Computed values

Crystal & Space group & System & Theory & Remark & Result \\
\hline
hafnon (hafnium silicate) & - & v_O-v_O associate, charge +1, spin 1/2, about C2v symmetry, nucleus: Hf with 7 O at 2.03 to 2.25 Å, 3.67 Å from the atom with the most spin, mean of 2 alike & r²SCAN on HSE06 geometries & - & net unpaired spin inside the atomic Voronoi polyhedron 0.102 electrons \\
monoclinic zirconium dioxide & P2₁/c & Asᵢ center & r²SCAN with HSE06 band edges & a lower state may be missing; the host's gap may be too narrow & charge-state transition level (3+/+) referenced to the VBM 2.91 eV; charge-state transition level (3+/+) under the CBM 2.30 eV; charge-state transition level (+/-) referenced to the VBM 4.00 eV; charge-state transition level (+/-) under the CBM 1.21 eV; charge-state transition level (-/3-) referenced to the VBM 4.17 eV; charge-state transition level (-/3-) under the CBM 1.03 eV \\
non-crystalline In–Ga–Zn oxide with [In]:[Ga]:[Zn] = 1:1:4 & - & O atom (neighbours Ga at 1.84 Å (which has 4 O), Zn at 1.91 Å (4 O), Zn at 1.98 Å (4 O); 2.44 Å from the defect) at interstitial H (charge 0; as H on metal; nearest metals Zn at 1.7 Å, Zn at 1.8 Å, Ga at 3.1 Å, Ga at 3.2 Å and Zn at 3.7 Å) & r²SCAN & a learned potential made the glass; the structure isn't a minimum in HSE06; this form is never the stable one in HSE06 & s-projected atomic spin population (PAW sphere) 0.004 electrons; p spin population ρp inside the atom's PAW sphere 0.097 electrons \\
O vacancy near an interface of the HfO₂/SiO₂/Si(001) stack & - & 0.2 Å into the Si from interface 4, the lower (001) face of Si against SiO2, at a site bonded to 2 Si & r²SCAN & one site in one model; one charge is only metastable; the same calculation in HSE06 missed its lab check & Et − Ev (0/-1), Si 2.30 eV; Et − Ev (0/-2), Si 1.68 eV; Et − Ev (-1/-2), Si 1.05 eV \\
aqueous cleavage of the Si-N bond of Si(OPO(OH)2)(OH)2-NHSiH3 (a cluster model of nitride in phosphoric acid) by OH⁻ & - & 3 further explicit waters, etchant at 1 mol/L, an alternative to the lowest path found, associative path & PBE0-D3(BJ)/SMD//B3LYP-D4 & this method missed its lab check; ωB97M-V's Si-N barriers are far below those from measured etch rates & overall free-energy barrier ΔG‡ (25 °C, largest climb from the reactants or any earlier minimum) 64.4 kJ mol⁻¹ \\
the gas-phase dissociative electron attachment e⁻ + Si2H3 → SiH2Si⁻ + H & - & parent molecule: disilenyl radical & B2GP-PLYP-D3(BJ)//ωB97X-D3(BJ) & not checked against measurements & 0 K thermochemical limit for the reaction 0.98 eV \\
atomic H adsorbed on Al-terminated θ-CuAl2(001) precovered with 2.2 acac per nm² & - & 1.83 nm² cell, acac: acetylacetonate & RPBE//rev-vdW-DF2 & the same calculation in rev-vdW-DF2 missed its lab check on clean surfaces; the layer has a lower arrangement that the search missed; the clean surface's cell may differ in width & adsorption energy relative to that on the clean surface (positive = destabilized) -0.08 eV \\
monoclinic HfO2 & P21/c & Ni on Hf's site, net spin 2 μB at charge +2 and 1 μB at charge +1 & HISS & the same atoms are lower as another defect; the host itself traps this carrier about as well; this method missed its lab check & charge-state transition level (2+/+) referenced to the VBM 0.81 eV; charge-state transition level (2+/+) under the CBM 5.77 eV \\
NaCl-type Al₀.₆₇Sc₀.₃₃N with Ga substituting 50% of the cations & - & stress-free, one quasi-random Ga24Sc16Al8N48 cell & r²SCAN & - & a 4.299 angstrom \\
hydroxylated bixbyite In₂O₃(111) surface with a bridging OH density of 3.4 nm⁻² & - & reaction O-H* + O-GaMe2* → (O)2GaMe* + CH4 (later ligand exchange; following O-H* + GaMe3 → O-GaMe2* + CH4; the grafted Ga is bonded to one O and one OH of the surface), 1.78 nm² cell & rev-vdW-DF2//r²SCAN+rVV10 & r2SCAN+rVV10 missed its lab check on barriers; a lower path may exist; may be largely strain & Ea 1.38 eV; reverse reaction barrier relative to the adsorbed product state 0.65 eV \\
reactant complex of the gas-phase oxidative addition Ir(acac)(cod) + HCl → IrH(acac)(cod)Cl & - & singlet; acac: acetylacetonate, cod: 1,5-cyclooctadiene & ωB97X-D3(BJ) & - & Cl–H distance (bond broken in the reaction) 1.33 angstrom; Cl–H Mayer BO (bond cleaved in the reaction) 0.77; d(Ir–Cl) for the bond formed by the reaction 3.44 angstrom; Mayer bond order (MBO) of the Ir–Cl bond created during the reaction 0.13; d(Ir–H) for the bond formed by the reaction 2.13 angstrom; Mayer bond order (MBO) of the Ir–H bond created during the reaction 0.16 \\
gas-phase reaction Ta((CH₃)₃CN)(N(CH₃)₂)3 + H₂O → Ta((CH₃)₃CNH)(N(CH₃)₂)3(OH) & - & - & ωB97X-D3(BJ) & - & entropy of activation at 298 K and 1 bar (singlet pathway, from separated reactants) -149.3 J/(mol K); ZPE(TS) − ΣZPE(isolated reactants) for the singlet path -2.0 kJ mol⁻¹ \\
amorphous-phase InGaZnO₄ & - & O atom (bonded to 1 Ga and 3 Zn at 1.83 to 2.13 Å), defect-free, quenched sample 5 & r²SCAN with semicore states & such values missed their lab check; a learned potential made the glass & ¹⁷O QCC (C_Q) -4.02 MHz \\
InCl₃ on an otherwise clean Cu(111) surface & - & coverage 1.14 per nm², intact & r²SCAN+rVV10 & at best metastable, as a reacted form is lower in r2SCAN+rVV10 & surface deformation energy 0.28 eV; adsorbate preparation energy 0.94 eV; ΔE_int of the deformed adsorbate and slab -3.55 eV; nonlocal vdW term of the adsorption energy -0.57 eV; ΔZPE of adsorption 0.00 eV; top harmonic vibrational wavenumber of the adsorbate 265 cm^-1 \\
BaTiSe3 & P63/mmc & r2SCAN structure & HSE & without dispersion, so weakly bound layers or chains may lie too far apart; its Fermi surface is small, so slight doping could change this greatly; this method found a gap on its coarse mesh, which may be false & ⟨vF⟩ 3.08 ×10⁵ m/s \\
Co at the Σ7 (213̄0)[0001] STGB of Ru (hcp) & - & substituting for Ru, 1.64 solute atoms per nm² & r²SCAN + Landauer transport & this method missed its lab check on pure metals' clean boundaries; what a magnetic solute adds depends strongly on the functional; the functionals differ on the solute's moment; may not be converged & RA of the spin-up channel alone 1.17 fΩ m²; RA_↓ 1.19 fΩ m² \\